We ran RPA on r²SCAN's orbitals on an extra Cu atom in amorphous sp²-bonded BN (charge +1, mean over cells) (remark: not checked against measurements; the glass is a bond-switching model; the guest binds to a flaw of the glass in some cells; may be too low, as a lower state was found; from 1 of 3 cells) and found that its shift relative to r2SCAN in the migration barrier over 10 Å from the lowest site is 0.21 eV.
We ran CCSD(T)//ωB97X-D3(BJ) on dissociative electron capture by gaseous WHCl to give WCl + H⁻ (remark: not checked against measurements) and found that its minimum energy thermochemically required for the reaction at 0 K is 2.24 eV.
When interstitial hydrogen in amorphous indium gallium zinc oxide (In:Ga:Zn = 2:1:3) (N = 162 atoms, sample 3) is calculated with DFT-r2SCAN (remark: a learned potential made the glass; not checked against measurements), the mean energy over all O sites relative to the most stable form found, charge +1 is 0.73 eV and the standard deviation of the energy over all O sites, charge +1 is 0.31 eV.
We ran harmonic transition-state theory on rev-vdW-DF2 on the CH$_3$CHCH* + O* → CH$_3$CHC* + OH* step on the (0001) surface of Co (remark: this method missed its lab check on barriers) and found that its log10 of the forward reaction rate per site in s⁻¹ at unit coverages and 200 °C is 3.6, its log10 of the forward reaction rate per site in s⁻¹ at unit coverages and 300 °C is 5.3, its log10 of the forward reaction rate per site in s⁻¹ at unit coverages and 400 °C is 6.5 and its 300 °C reverse rate constant per site at unit coverages, log10(k/s⁻¹) is 5.2.
When ZrO$_2$:Nd (Pca2₁, 6.25% cation-site substitution, 1.56% of O sites vacant for charge balance) (film orientation (001), biaxial strain +2%, alloy model: one Zr$_{30}$Nd$_2$O$_{63}$ SQS, domain state: single, tensor axes: 1 = long axis, 3 = P direction from the fluorite reference) is calculated with DFT-r2SCAN (remark: not checked against measurements), the elastic stiffness C$_{11}$ is 184 GPa, the elastic stiffness C$_{22}$ is 328 GPa, the elastic stiffness C$_{33}$ is 325 GPa, the elastic stiffness C$_{23}$ is 100 GPa, the elastic stiffness C$_{13}$ is 54 GPa and the elastic stiffness C$_{12}$ is 50 GPa.
We ran LAK on r²SCAN geometries on an In atom (bonded to 5 O; 3.34 Å from the defect) at interstitial H (charge -1; as H on metal; nearest metals In at 1.9 Å, In at 2.3 Å, Ga at 3.2 Å, In at 3.2 Å and In at 3.3 Å) in low-density amorphous InGaZnO$_4$ (5.53 g/cm³) (remark: such values missed their lab check, which had only other elements; a learned potential made the glass; usually not the lowest form at this charge) and found that its ¹¹⁵In C_Q is 266 MHz.
When a freestanding (10$\bar{1}$0)-oriented α-Al$_2$O$_3$ (corundum structure, R$\bar{3}$c) film 12 cation layers thick (Miller indices referred to a 4.8 × 4.8 × 13.0 Å cell, 3 HF adsorbed per 62 Å² surface cell on each side) is calculated with LDA on r²SCAN+rVV10 geometries (remark: not checked against measurements), the surface energy σ (mean of both faces, relative to the crystal and free HF at 0 K) is 0.46 J/m2, the formation energy from bulk corundum (α, R$\bar{3}$c) and free HF molecules at 0 K is 73.7 meV per cation and the integral adsorption energy per HF, starting from the uncovered film (negative for exothermic uptake) is -2.738 eV.
When CH$_3$C(O)CHC(CH)O* → CH$_3$C(O)CHC(C)O* + H* on the Si-terminated CoSi$_2$(111) surface is calculated with RPBE//rev-vdW-DF2 (remark: the surface itself rearranges), the activation energy (E$_a$) relative to the adsorbed reactant state is 0.87 eV.
When the surface reaction Ir(cyclo[CCH$_2$CH$_2$CHCHCH$_2$CH$_2$CH])_ads → Ir_ads + cyclo[CCH$_2$CH$_2$CHCHCH$_2$CH$_2$CH]_ads on Ir(211) is calculated with rev-vdW-DF2 (remark: this method puts whole depositions too far uphill), the reaction energy relative to isolated adsorbed species, without coadsorbate interactions is 0.36 eV.
We ran r²SCAN+rVV10 on HNEtMe adsorbed on bare monoclinic HfO2(-111) (coverage 0.76 per nm², intact) and found that its total Bader charge summed over the adsorbate atoms, net of nuclear charge is 0.07 e and its adsorption-induced vacuum level shift is -0.70 eV.
We ran r²SCAN+rVV10 on the reaction [C5H7O2]* + HfI4 → I* + [C5H7O2]HfI3 at a full inhibitor layer of acetylacetone (enol) (bound by Hacac + NH2* → C5H7O2* + NH3; 3.4 per nm²) on a-Si$_3$N$_4$ with 4.3 NH$_2$/nm² and 4.3 NH/nm² (1.16 nm² surface unit cell) (remark: not checked against measurements; its edge-sharing tetrahedra may be unusually reactive; one patch of a glass that a learned potential made; the slab has a lower form) and found that its energy of the adsorbed products relative to the separated reactants is -0.69 eV and its reaction energy from the separated reactants to the separated products is -0.48 eV.
When interstitial hydrogen in amorphous indium gallium zinc oxide (In:Ga:Zn = 5:1:3) is calculated with DFT-HSE06 (remark: a learned potential made the glass; not checked against measurements; the RPA puts such levels lower in energy; some of its traps are shallow in r2SCAN, and may ionise in a larger cell), the σ[ε(+1/-1)] over samples, each charge at its lowest-energy site is 0.09 eV.
We ran HSE06 on r²SCAN+rVV10 geometries on a freestanding (010)-oriented monoclinic ZrO$_2$ (P21/c) thin film with a thickness of 6 cation layers (top and bottom surfaces each with 1 × (3 O exchanged for 2 N) per 27 Å² cell) (remark: this method missed its lab check; the k-mesh can miss a band edge) and found that its depth of the bulk valence band maximum below the average of the two surface vacuum levels is 8.84 eV.
When the etch step (*Ge)(*GeH)(*Si)Si(OH) + HF(g) + HF(g) → (*GeH)(*Si)SiF(OH) + *GeH + HF(g) (HF breaking the Si-Ge back bond, with a second HF as the proton's relay) on dimer-reconstructed (100) face of Si$_{0.5}$Ge$_{0.5}$ with OH bound to each dimer's silicon atom and H to its germanium partner, alternating sides along the row (scission of the 2.39 Å bond at the Si center initially coordinated by one O (1.66 Å), one Si (2.36 Å) and two Ge (2.39, 2.47 Å), 1.22 nm² cell) is calculated with RPBE//r²SCAN+rVV10 (remark: not checked against measurements; one random arrangement of the alloy), the coadsorption energy E$_{coads}$ of both reactant molecules (negative = bound) is -0.69 eV, the reaction energy from separated reactants to separated products is -0.08 eV, the overall reaction energy at the best site identified (reactants and products both separated) is -0.19 eV, the E(adsorbed products) − E(separated reactants) is -0.27 eV and the desorption energy E$_{des}$ of the volatile product is 0.19 eV.
We ran r²SCAN+rVV10 on SF$_6$ on hydroxyl-covered wurtzite ZnO (10$\bar{1}$0) with μ1-OH, bridging OH and H$_2$O densities of 3.0, 3.0 and 3.0 nm⁻², respectively (non-dissociative adsorption, θ = 0.75 nm⁻²) and found that its total Bader charge summed over the adsorbate atoms, net of nuclear charge is -0.03 e and its adsorption-induced vacuum level shift is -0.05 eV.
We ran r²SCAN+rVV10 on the Au(001)/P4mm-BaTiO$_3$(001)/Au(001) junction in short circuit (16 cation planes thick, ending in TiO2 below and BaO above, fcc Au strained to fit the film, abrupt single-domain model, polarized toward the top interface, reached by spontaneous reversal from the opposite polarity, at the interface that the polarization points away from) (remark: not checked against measurements) and found that its O(film)–Au(electrode) contacts per unit interface area is 12.7 per nm², its minimum O(film)–Au(electrode) interatomic distance d$_{min}$ is 2.38 Å, its avg. contact length, film O to electrode Au is 2.38 Å, its Ti(film)–Au(electrode) contacts per unit interface area is 25.4 per nm², its minimum Ti(film)–Au(electrode) interatomic distance d$_{min}$ is 3.20 Å and its avg. contact length, film Ti to electrode Au is 3.20 Å.
We ran r²SCAN+rVV10 with PBEsol's Born charges and ε∞ on rutile TiO2 ((111) film strained 50% of the way to the lattice of MoO2, space group C2/c, the ideal rutile cell's axes a ≤ b, single domain at 0 K and fixed strain) (remark: this method missed its lab check; undoped rutile TiO2 comes out much too soft) and found that its smallest principal value of the zero-frequency dielectric tensor is 111, its middle eigenvalue of the static dielectric tensor is 119 and its static dielectric constant κ along the highest-permittivity principal axis is 250.
We ran CCSD(T)//ωB97X-D3(BJ) on the gas-phase dissociative electron attachment e⁻ + GeH2Me2 → GeHMe2⁻ + H (remark: not checked against measurements) and found that its minimum energy thermochemically required for the reaction at 0 K is 2.36 eV.
We ran r²SCAN+rVV10 on the band of the rock of CH3 bonded to Si (mixed with the antisymmetric Si-C stretch of CH3 bonded to Si; the 4th highest in wavenumber of 4 such; one mode per cell) at the reacting site after the step O-H* + SiMe3Cl → O-SiMe2Cl* + CH4 on α-cristobalite SiO2(101) with 4.9 single silanols per nm² (1.6 nm² cell) (remark: such values missed their lab check in r2SCAN+rVV10; the product may have lower forms) and found that its harmonic vibrational wavenumber ν̃ is 699 cm^-1 and its harmonic freq. (deuterated, H → D) is 549 cm^-1.
We ran HSE06 on r²SCAN geometries on a Ga atom (bonded to 4 O; to 5 O without the defect; 2.81 Å from the defect) at interstitial H (charge +1; as a hydroxyl; nearest metals In at 2.6 Å, In at 2.6 Å, In at 2.7 Å, Ga at 2.8 Å and Ga at 2.9 Å) in amorphous In-Ga-Zn oxide (In:Ga:Zn = 3:1:2) (remark: such values missed their lab check; a learned potential made the glass) and found that its ⁷¹Ga C_Q is 21.7 MHz.
When the isolated neutral Ar–Sr diatomic system (b = 0 trajectory on the lowest electronic state found, as a function of relative translational energy) is calculated with scalar-relativistic PBE0 (remark: not checked against measurements), the closest-approach distance at 1000 eV is 0.543 Å and the closest-approach distance at 3000 eV is 0.370 Å.
We ran B3LYP-D4/C-PCM on the first intermediate on the Si–N cleavage pathway for OH⁻ attack on the SiN_x model cluster Si(NHSiH$_3$)(NH$_2$)$_2$-NH$_2$ in water (3 further explicit waters, etchant at 1 mol/L, associative path; at this point: adduct) and found that its Si–N distance to the leaving group is 1.782 Å, its new-bond length d(Si–O) is 1.825 Å and its angle between the newly formed bond and the leaving-group bond is 87 °.
When an extra Al atom in amorphous silicon oxycarbide with 9% C and no H (mean over cells' lowest sites) is calculated with DD-PBE0 on r²SCAN geometries (remark: not checked against measurements; the glass is a bond-switching model), the transition level (+3/+1) above E$_v$ is 2.98 eV and the donor level (+1/0) above E$_v$ is 4.57 eV.
When the ionizing collision of an electron with a free NI molecule yielding N + I⁺ + 2e is calculated with ωB97M-V//ωB97X-D3(BJ) (remark: not checked against measurements), the minimum energy thermochemically required for the reaction at 0 K is 11.88 eV.
We ran r²SCAN-D4//ωB97X-D3(BJ) on the gas-phase dissociative electron attachment e⁻ + Li(allyl) → Li⁻ + allyl (remark: not checked against measurements) and found that its minimum energy thermochemically required for the reaction at 0 K is 1.53 eV.
When an In atom (bonded to 5 O; 3.84 Å from the defect) at an O vacancy holding one H (charge +1; as H on metal; the missing O was bonded to 1 In and 2 Ga; nearest metals Ga at 1.8 Å, In at 2.2 Å, Ga at 2.9 Å, Ga at 3.4 Å and Ga at 3.6 Å) in a-In–Ga–Zn–O with cation ratio In:Ga:Zn = 2:3:1 is calculated with DFT-r2SCAN (remark: not checked against measurements; a learned potential made the glass; includes a lasting rearrangement of the glass; without the cell's charged background, about 0.2 eV higher per unit of positive charge; with the core hole its sign may differ), the initial-state indium 1s core-electron binding energy minus its mean value in the film without defects is 0.10 eV and the ΔE$_B$(In 1s, initial state) with respect to the same site in the defect-free cell is -0.08 eV.
We ran r²SCAN+rVV10 on Pbca Hf$_{0.5}$Zr$_{0.5}$O$_2$ with 6.25% Sc cation-site substitution, 1.56% compensating O-site vacancies and 3.12% uncompensated O-site vacancies (fully relaxed, single Hf$_{15}$Zr$_{15}$Sc$_2$O$_{61}$ SQS) and found that its cell volume normalised by the number of cation sites is 33.15 Å³.
We ran RPBE on the Σ7 (0001) twist grain boundary in hcp Ru (remark: the same calculation in r2SCAN missed its lab check) and found that its σ$_{GB}$ (grain boundary energy) is 1.051 J/m2.
We ran r²SCAN-D4/SMD//B3LYP-D4 on Ge–Si bond cleavage in GeH(GeH$_3$)$_2$-SiH$_3$ (a cluster model of SiGe) by F⁻ in aqueous solution (3 extra explicit H2O, [etchant] = 1 M, direct route, no adduct) (remark: this method missed its lab check; the change with temperature is unreliable; ωB97M-V's barriers for Ge and SiGe are far above those from measured etch rates) and found that its log10 of the reaction rate per bond in 1/s from the Eyring equation at 80 °C with 1 M etchant is -15.3.
We ran scalar-relativistic PBE0 on the isolated neutral Sc–Xe diatomic system (lowest state found, referenced to the free atoms) (remark: not checked against measurements) and found that its V(r = 1.2 Å) is 90.97 eV, its V(r = 1.3 Å) is 64.52 eV, its V(r = 1.4 Å) is 46.15 eV, its V(r = 1.5 Å) is 32.92 eV, its V(r = 1.6 Å) is 23.47 eV and its V(r = 1.8 Å) is 12.02 eV.
When tetragonal (P4mm) PbTiO$_3$(001) sandwiched between SrO-terminated SrRuO$_3$(001) electrodes under short-circuit conditions (17 cation planes thick, ending in TiO2, cubic perovskite SrRuO3 strained to fit the film, abrupt single-domain model, with Sn in place of all the outermost cations at its top interface) is calculated with r²SCAN+rVV10 (remark: not checked against measurements; carriers spilled into the film in r2SCAN+rVV10, so barriers and fields reflect a pinned band edge, not the interface), the V$_{TE}$ at which both polarities are equally favorable in energy (first-order estimate) is -0.36 V.
We ran transition-state theory on rev-vdW-DF2//r²SCAN+rVV10 on the reaction EtSH → SEt* + H* (by S-H scission, with the H going to the surface's N; EtSH = ethanethiol) on bare TiN(100) (1.16 nm² cell, gas at 10 Pa) (remark: this method missed its lab check on sticking probabilities; with estimated vibrations) and found that its log10 of the first-order rate constant for reaction of the adsorbed species, in s⁻¹, at 250 °C is 11.2.